Simulation summary

Q: What does learned potential, on a structure that it relaxed and DFT didn't give for the (110) surface of W2Mo3 (I4/mmm)?
A: The CO adsorption energy E_ads by machine-learned force field (MLFF-optimised geometry, not re-optimised with DFT) is -1.75 eV.

Task: estimate the learned potential, on a structure that it relaxed and DFT didn't result for hexagonal AuDyGe (10-12) (P63mc).
Answer: CO adsorption energy E_ads by machine-learned force field (MLFF-optimised geometry, not re-optimised with DFT) -0.86 eV